DFT results

ScY3O6 in Cmc2_1, Cl incorporated on the O sublattice, Wyckoff position 8b at (0.16, 0.01, 0.27)
functional: r²SCAN with HSE06 band edges
remark: further charges may be stable
full width at half maximum of the emission band at 300 K for hole capture at charge 0: 0.63 eV

MgCaP2O7 in P-1, N incorporated on the O sublattice, on the 2i (0.22, 0.89, 0.02) site
functional: r²SCAN with HSE06 band edges
full width at half maximum of the emission band at 300 K for electron capture at charge 0: 0.91 eV

ZnSrPF in P4/nmm, F-on-P antisite
functional: r²SCAN with HSE06 band edges
remark: further charges may be stable
full width at half maximum of the emission band at 300 K for electron capture at charge +2: 0.45 eV

pyrite-type GeN2, O incorporated on the N sublattice
functional: r²SCAN with HSE06 band edges
full width at half maximum of the emission band at 300 K for electron capture at charge 0: 0.69 eV

InO in I4/mmm, O vacancy defect
functional: r²SCAN with HSE06 band edges
remark: further charges may be stable
full width at half maximum of the emission band at 300 K for hole capture at charge 0: 0.42 eV

NaKTe in Pnma, Sb incorporated on the Te sublattice
functional: r²SCAN+rVV10 with HSE06 band edges
full width at half maximum of the emission band at 300 K for hole capture at charge -1: 0.35 eV

GaSe in C2/m, Br incorporated on the Se sublattice, on the 4i (0.04, 0, 0.33) site
functional: r²SCAN+rVV10 with HSE06 band edges
full width at half maximum of the emission band at 300 K for hole capture at charge -1: 0.44 eV

TaCu2AgSe4 in P-42m, Sr incorporated on the Ag sublattice
functional: r²SCAN+rVV10 with HSE06 band edges
full width at half maximum of the emission band at 300 K for hole capture at charge 0: 0.19 eV

Ba5Si2N6 in P212121, Ba vacancy, site 4a at 0.17 0.74 0.23
functional: r²SCAN with HSE06 band edges
full width at half maximum of the emission band at 300 K for electron capture at charge -1: 0.47 eV

β-YF3, Cu interstitial
functional: r²SCAN with HSE06 band edges
remark: further charges may be stable
full width at half maximum of the emission band at 300 K for electron capture at charge +2: 0.85 eV

HfSiO4 in I4_1/amd, N incorporated on the O sublattice
functional: HSE06
full width at half maximum of the emission band at 300 K for electron capture at charge 0: 0.79 eV

xenotime-type ScPO4, Mg incorporated on the Sc sublattice
functional: r²SCAN with HSE06 band edges
remark: further charges may be stable
full width at half maximum of the emission band at 300 K for electron capture at charge 0: 0.73 eV

ThNBr in P4/nmm, C on N's site
functional: r²SCAN+rVV10 with HSE06 band edges
remark: further charges may be stable
full width at half maximum of the emission band at 300 K for electron capture at charge 0: 0.44 eV

Ga2SrSi2O8 feldspar, Al incorporated on the Si sublattice, 8f (0.14, 0.42, 0.9)
functional: r²SCAN with HSE06 band edges
full width at half maximum of the emission band at 300 K for electron capture at charge 0: 0.60 eV

orthorhombic Ca3AsN, O incorporated on the As sublattice
functional: r²SCAN with HSE06 band edges
full width at half maximum of the emission band at 300 K for hole capture at charge 0: 0.46 eV

B-Ta2O5, Ru interstitial
functional: r²SCAN with HSE06 band edges
remark: further charges may be stable
full width at half maximum of the emission band at 300 K for electron capture at charge +3: 0.59 eV